Calculations on AlLiSe2 (I-42d, no. 122) with r2SCAN+D4 yield a static dielectric constant ε_0 of 6.9.
Calculations on AgAl6MgZn4 (C2/m, no. 12) with PBEsol yield an aggregate compressional wave velocity V_P of 4.708 km/s, a polycrystalline shear wave velocity of 1.980 km/s and a θ_D^el of 264.5 K.
With PBEsol, we obtain for AlAsB2P2 (I-4m2, no. 119) a bulk modulus B of 124 GPa.
With r2SCAN-L, we obtain for CuPtZn (I4mm, no. 107) a V/N of 13.6 Å³/atom.
Calculations on As2In4PSb (P-42m, no. 111) with PET-OMAD-S (machine-learned potential) yield a G_H of 24.32 GPa, a Hill Young's modulus E_H of 63.15 GPa, an elastic stiffness coefficient c11 of 74.02 GPa, an elastic stiffness coefficient c12 of 41.36 GPa, an elastic stiffness coefficient c13 of 41.70 GPa and an elastic stiffness coefficient c33 of 71.89 GPa.
Calculations on Al2S3 (C2/m, no. 12) with r2SCAN yield an average nearest-neighbor distance at the 6-coordinate Al site of 2.429 angstrom.
Calculations on BiScS3 (P21/m) with PBEsol yield a min. optical phonon freq. at Γ (imag. as negative) of 43.81 1/cm, a mean high-frequency relative permittivity of 8.951, an average lattice thermal conductivity at 300 K of 3.369 W/m-K, an average lattice thermal conductivity of the isotopically pure crystal at 300 K of 3.374 W/m-K and a n_∞ (orientational average) of 2.992.
With HSE06, we obtain for Mg2O8OsRu (P2, no. 3) (remark: doubtful) a calculated electronic band gap of 0.79 eV.
With MS-PBEl, we obtain for AuF4Sc (P4/mmm, no. 123) a calculated electronic band gap of 1.02 eV.
With PBEsol, we obtain for In4P2AsSb (P-4m2) a V/N of 28.2 Å³/atom.
Calculations on CsP3 (I4/mcm, no. 140) with MACE-MPA-0 (machine-learned potential) (remark: doubtful: it relaxed to a cell whose proportions differ from the given one's by over 8%) yield a V/N of 35.3 Å³/atom.
Calculations on Cs2F4Sr (I4/mmm, no. 139) (-1% biaxial strain parallel to (001)) with PET-OMAD-S+D3(BJ) (machine-learned potential) (remark: without LO-TO splitting) yield a maximum zone-center phonon frequency (no LO-TO splitting) of 414 1/cm.